1. gas-phase reaction MoF6 + NH3 → MoF5(NH2) + HF: ωB97M(2)//PBE0-D3(BJ) (remark: not checked against measurements; the barrier from the reactants' complex may be much higher) H_TS − ΣH(separated reactants) at 298 K, one step 76.9 kJ mol⁻¹
2. the gas-phase reaction CH3NCHC(CH2)OH → CH3NCHCCH + H2O: PBE0-D3(BJ) (remark: the same calculation in ωB97M-V missed its lab check on main-group barriers) transition-state enthalpy relative to reactants at 298 K, one step 342.1 kJ mol⁻¹, activation entropy at 298 K and 1 bar (one step) 11 J/(mol K)
3. gas-phase reaction Zr(N(CH3)2)4 + cyclo[NHSiH2NHSiH2] → Zr(cyclo[NSiH2NHSiH2])(N(CH3)2)3 + HN(CH3)2, second reactant: a molecular model of a silazane ring of two Si; surface modeled: silicon nitride: r2SCAN-D4//ωB97X-D3(BJ) (remark: not checked against measurements; a structure keeps a stray imaginary mode) ΔH‡(298 K) relative to separated reactants on the singlet surface -11.7 kJ mol⁻¹
4. gas-phase reaction Hf(CH3)2Cp2 + cyclo[OSiH2OSiH2OSiH2] → Hf(OSiH2OSiH2OSiH2(cyclo[CHCHCHCHCH]))(CH3)2Cp, second reactant: a molecular model of a siloxane ring of three Si; surface modeled: silica: r2SCAN-D4//ωB97X-D3(BJ) (remark: not checked against measurements; another of the model's groups binds in the highest saddle, which may lie too low) ΔH‡(298 K) relative to separated reactants on the singlet surface 150.4 kJ mol⁻¹
5. gas-phase reaction Mo(OMe)6 + NH3 → Mo(NH2)(OMe)5 + MeOH: ωB97M-V//PBE0-D3(BJ) (remark: not checked against measurements; the barrier from the reactants' complex may be much higher) H_TS − ΣH(separated reactants) at 298 K, one step 80.2 kJ mol⁻¹, one-step Gibbs free energy barrier at 298 K and 1 bar relative to the separated reactants 135 kJ mol⁻¹, one-step Gibbs free energy barrier at 500 K and 1 bar relative to the separated reactants 170 kJ mol⁻¹, one-step Gibbs free energy barrier at 700 K and 1 bar relative to the separated reactants 203 kJ mol⁻¹
6. gas-phase reaction HfEtCl3 → HfHCl3 + C2H4: ωB97M-V//PBE0-D3(BJ) (remark: not checked against measurements; the saddle lies below the separated products) H_TS − H_reactants at 298 K, single step 128.0 kJ mol⁻¹, ΔG‡ (298 K, 1 bar), one step 134 kJ mol⁻¹, ΔG‡ (500 K, 1 bar), one step 137 kJ mol⁻¹, ΔG‡ (700 K, 1 bar), one step 140 kJ mol⁻¹
7. gas-phase reaction MoCl4(NCMe)2 + H2 → MoHCl3(NCMe)2 + HCl, NCMe: acetonitrile: r2SCAN-D4//PBE0-D3(BJ) (remark: not checked against measurements; oxidative addition wasn't searched) H_TS − ΣH(separated reactants) at 298 K, one step 131.3 kJ mol⁻¹
8. gas-phase reaction CoCp(C2H4)2 + H2 → CoH(C2H4)2 + CpH: ωB97M(2)//PBE0-D3(BJ) (remark: not checked against measurements; the saddle lies below the separated products; far from the other functionals; the products need a change of spin; oxidative addition wasn't searched) H_TS − ΣH(separated reactants) at 298 K, one step 300.7 kJ mol⁻¹
9. the gas-phase reaction GeH3(OEt) → GeH2 + EtOH: ωB97M(2)//PBE0-D3(BJ) (remark: not checked against measurements) H_TS − H_reactants at 298 K, single step 237.1 kJ mol⁻¹
10. gas-phase reaction Hf(OEt)4 → HfH(OEt)3 + MeCHO: PBE0-D3(BJ)//ωB97M-V (remark: not checked against measurements; the saddle lies below the separated products) H_TS − H_reactants at 298 K, single step 203.6 kJ mol⁻¹
11. the gas-phase reaction CH3CH2SH + cyclo[OSiH2OSiH2OSiH2] → CH3CH2SSiH2OSiH2OSiH2OH, second reactant: a molecular model of a siloxane ring of three Si; surface modeled: silica: ωB97M-V//ωB97X-D3(BJ) (remark: not checked against measurements) ΔH‡(298 K) relative to separated reactants on the singlet surface 130.7 kJ mol⁻¹
12. gas-phase reaction BiH2(NiPr2) → BiH + HNiPr2: PBE0-D3(BJ) (remark: not checked against measurements; the products need a change of spin) H_TS − H_reactants at 298 K, single step 121.9 kJ mol⁻¹, entropy of activation at 298 K and 1 bar (one step) -4 J/(mol K)
13. gas-phase reaction SiI3OCH(CH2N(CH3)2)(CH3) → CH3N(CH3)CH2CHCH2 + SiI3OH: CCSD(T)//PBE0-D3(BJ) (remark: the same calculation in ωB97M-V missed its lab check on main-group barriers) transition-state enthalpy relative to reactants at 298 K, one step 227.2 kJ mol⁻¹
14. gas-phase reaction SiH3N(C(CH3)(NCH3))(CH3) → HMe-amd + SiH2, HMe-amd: N,N'-dimethylacetamidine: ωB97M(2)//PBE0-D3(BJ) (remark: the same calculation in ωB97M-V missed its lab check on main-group barriers; the saddle lies below the separated products) transition-state enthalpy relative to reactants at 298 K, one step 147.4 kJ mol⁻¹
15. the gas-phase reaction ZnCl(O2CH) → ZnHCl + CO2: ωB97M-V//PBE0-D3(BJ) (remark: not checked against measurements) H_TS − H_reactants at 298 K, single step 149.5 kJ mol⁻¹, ΔG‡ (298 K, 1 bar), one step 148 kJ mol⁻¹, ΔG‡ (500 K, 1 bar), one step 147 kJ mol⁻¹, ΔG‡ (700 K, 1 bar), one step 147 kJ mol⁻¹
16. the gas-phase reaction MoO2Br2 + Si(OH)(CH3)(OSiH3)2 → MoO(OSi(CH3)(OSiH3)2)(OH)Br2, second reactant: a molecular model of a silanol beside a methyl; surface modeled: a low-k organosilicate: r2SCAN-D4//ωB97X-D3(BJ) (remark: not checked against measurements) ΔH‡(298 K) relative to separated reactants on the singlet surface 45.9 kJ mol⁻¹